Calculated properties

When BaSrCrAmO₆ (C2/c, no. 15) is calculated with r2SCAN+U shifted to the HSE06 gap, the long-wavelength index of refraction is 2.45, the optical dielectric constant is 6.02, the index of refraction at 589 nm is 3.44, the double refraction at long wavelengths is 0.268, the birefringence Δn at 589 nm is 1.486 and the photon energy at which the direct absorption coefficient reaches 1 μm⁻¹ is 1.94 eV. When CaLaMgAl (F4̄3m, no. 216) is calculated with DFT (r2SCAN), the N_3d(EF) of Ca in states/(eV·Ca atom) is 0.41, the N_5d(EF) of La in states/(eV·La atom) is 0.74, the N_4f(EF) of La in states/(eV·La atom) is 0.082 and the N_3p(EF) of Al in states/(eV·Al atom) is 0.14. When Y5Ru3Ga2 (I213) is calculated with DFT (r2SCAN) (remark: metallic, and in good metals electrons carry most of the heat), the Pugh's ratio B/G is 2.41, the longitudinal sound velocity is 4.53 km s⁻¹, the transverse elastic wave velocity vt is 2.34 km s⁻¹, the mean acoustic wave velocity is 2.62 km s⁻¹, the Debye temperature TD is 279 K and the minimal lattice thermal conductivity (k_min) is 0.65 W/m·K. When Dy2Cu(SO4)2(TeO3)2 (P-1) is calculated with r2SCAN+U, the net moment of the non-4f electrons is 0.00 μB per formula unit. When Sc₄RhPt₂Zn (R3̄m, no. 166) is calculated with DFT (r2SCAN), the absorptive part of the interband relative permittivity at 3 eV is 6.2 and the absorptive part of the interband relative permittivity at 5 eV is 12. When Ti₂PtAu (P4/mmm, no. 123) is calculated with DFT (r2SCAN), the theoretical fundamental gap including spin–orbit effects is 0.00 eV. When CrPt₉Al₂ (P4/mmm, no. 123) is calculated with DFT (r2SCAN), the elastic tensor component C11 is 335 GPa, the elastic tensor component C12 is 200 GPa, the elastic tensor component C13 is 194 GPa, the elastic tensor component C33 is 343 GPa, the elastic tensor component C44 is 109 GPa and the elastic tensor component C66 is 115 GPa. When Y₃Cu₄P₄O₂ (I4/mmm, no. 139) is calculated with DFT (r2SCAN), the P–P nearest-neighbor distance is 2.23 Å, the closest Y–O contact distance is 2.23 Å, the closest Cu–P contact distance is 2.33 Å and the closest Y–P contact distance is 2.96 Å. When In₃SbTe₆ (P2₁/m, no. 11) is calculated with r2SCAN+rVV10, the energy separation ΔE to the next valence band is 0.32 eV. When Ni₂Cu₃Au₂ (C2/m, no. 12) is calculated with DFT (r2SCAN), the Ni–Ni nearest-neighbor distance is 2.54 Å, the closest Cu–Au contact distance is 2.60 Å and the Cu–Cu nearest-neighbor distance is 2.60 Å. When Rb₄Th₂(P₂Se₆)₃ (P1̄, no. 2) is calculated with r2SCAN+rVV10, the hole effective mass mh* at 7° to the [110] axis is 1.2 m_0, the hole effective mass mh* at 5° to the [11̄0] axis is 2.2 m_0 and the out-of-plane hole effective mass (⊥ ab) is 49 m_0. When Sr₃Mg₅Zn₆ (Immm, no. 71) is calculated with DFT (r2SCAN), the ΔHf is -0.16 eV atom⁻¹.